Calculated properties

Crystal & Space group & Method & Result \\
\hline
lithium aluminum antimonide Li₃AlSb₂ & Cmce & r²SCAN+rVV10 & density 3.60 g/cm³; energy above competing phases -23 meV/atom; cohesive energy 2.95 eV/atom \\
La3PrSi4O5N6 & P213 & r2SCAN meta-GGA & density 5.08 g/cm³; energy above competing phases 34 meV/atom \\
magnesium cadmium beryllium sulfide MgCd₂BeS₄ & Pc & r²SCAN+rVV10 & density 3.78 g/cm³; energy above competing phases 34 meV/atom; cohesive energy 3.68 eV/atom \\
Sr₅Ti₄O₁₁(O₂)₂ & C2/m & r²SCAN+U & density 4.87 g/cm³; energy above competing phases 42 meV/atom \\
NbVO5 & Pnma & r2SCAN meta-GGA & density 3.22 g/cm³; energy above competing phases -36 meV/atom; cohesive energy 6.33 eV/atom \\
AgTeS & P2₁3 & r²SCAN+rVV10 & density 6.27 g/cm³; energy above competing phases 35 meV/atom; cohesive energy 2.95 eV/atom; states at Fermi level 0.57 per eV per atom \\
GdAg₈Hg₁₆Ga₇S₃₂ & P4̄2m & HSEsol & density 6.38 g/cm³; energy above competing phases 20 meV/atom \\
intermetallic GdMgSn & I4/mmm & r2SCAN meta-GGA & density 6.38 g/cm³; energy above competing phases -57 meV/atom; cohesive energy 3.65 eV/atom; states at Fermi level 0.33 per eV per atom \\
CaGe₃Se₆ & R3 & r2SCAN meta-GGA & density 4.61 g/cm³; energy above competing phases 86 meV/atom; cohesive energy 3.51 eV/atom \\
intermetallic NbInAl₂ & I4/mmm & DFT (PBEsol) & density 6.27 g/cm³; energy above competing phases 108 meV/atom; states at Fermi level 0.12 per eV per atom \\
protactinium platinum silicide PaPt₅Si & P4/mmm & r2SCAN meta-GGA & density 17.31 g/cm³; energy above competing phases 28 meV/atom; cohesive energy 6.56 eV/atom; states at Fermi level 0.52 per eV per atom \\
actinium iron gallium oxide Ac₄FeGa₃O₁₂ & R3̄c & r²SCAN+U & density 9.12 g/cm³; energy above competing phases 4 meV/atom \\
lithium copper nickel telluride Li₂Cu₁₂Ni₂Te₁₅ & Pm & DFT (PBEsol) & density 6.88 g/cm³; energy above competing phases 113 meV/atom; states at Fermi level 0.58 per eV per atom \\
YPaO4 & C2/m & r2SCAN meta-GGA & density 8.22 g/cm³; energy above competing phases 14 meV/atom; cohesive energy 7.65 eV/atom \\
TaO(AsO4) & Pnma & r2SCAN meta-GGA & density 5.05 g/cm³; energy above competing phases 9 meV/atom; cohesive energy 5.79 eV/atom \\
scandium bismuth telluride Sc₄Bi₃Te & Cmmm & r²SCAN+rVV10 & density 7.36 g/cm³; energy above competing phases 13 meV/atom; cohesive energy 4.36 eV/atom; states at Fermi level 0.31 per eV per atom \\